Computed values

Calculations on SrCu(SeO4)2 in P-1 with r²SCAN+U yield a volume of 12.9 Å³/atom.
Calculations on P2Se in P21/m with r²SCAN+rVV10 yield a volume of 21.3 Å³/atom.
Calculations on C13H14FNO6 in P-1, triclinic with r²SCAN+rVV10 yield a volume of 9.1 Å³/atom.
With r2SCAN, we obtain for EuNi2Ga3 in Cmcm, orthorhombic a volume of 16.4 Å³/atom.
With r²SCAN+rVV10, we obtain for Cd2Br3Cl in Pm, monoclinic a volume of 27.9 Å³/atom.
Calculations on Ba2MgIn3Sn4 in P-4m2 with r2SCAN yield a volume of 31.2 Å³/atom.
With r2SCAN, we obtain for Tl3MnCr3Se8 in R-3m, rhombohedral a volume of 24.6 Å³/atom.
Calculations on Sr2HoMoO6 in P21/c, monoclinic with r²SCAN+U yield a volume of 13.8 Å³/atom.
With r²SCAN+rVV10, we obtain for Ba6AsTe2I3 in C2/m, monoclinic a volume of 41.8 Å³/atom.
Calculations on RbTl2CrBr6 in R-3, rhombohedral with r²SCAN+U+rVV10 yield a volume of 33.5 Å³/atom.
With r2SCAN, we obtain for Hf3Zr2Pt2 in C2/m, monoclinic a volume of 21.0 Å³/atom.
Calculations on SrCu2Ge in P63/mmc with r2SCAN yield a volume of 20.3 Å³/atom.
With r2SCAN, we obtain for ScCo5Zn7 in Imm2, orthorhombic a volume of 13.4 Å³/atom.
Calculations on Ba2Pt4AgGa3 in P-4m2, tetragonal with r2SCAN yield a volume of 21.3 Å³/atom.
Calculations on LaNiAs in P-6m2, hexagonal with r2SCAN yield a volume of 20.6 Å³/atom.
Calculations on SrHf(PO4)2 in C2/c, monoclinic with r2SCAN yield a volume of 13.9 Å³/atom.